Computed values

| Compound | Symmetry | Case | Method | Remark | Ballistic conductance per unit width for a Fermi level shift of -0.2 eV [G₀/nm] | Ballistic conductance per unit width for a Fermi level shift of -0.1 eV [G₀/nm] | Ballistic conductance per unit width for a Fermi level shift of +0.1 eV [G₀/nm] | Ballistic conductance per unit width for a Fermi level shift of +0.2 eV [G₀/nm] |
|---|---|---|---|---|---|---|---|---|
| ZrSi2 | Cmcm | unsupported 2.48-nm-thick nanosheet with (010) faces, made, 16 atomic layers, both faces Si-terminated and cut 2.14 Å above the next Zr layer, 300 K, current along [001] | PBEsol on rescaled r2SCAN geometries | not checked against measurements | 15.6 | 15.4 | 12.9 | 12.3 |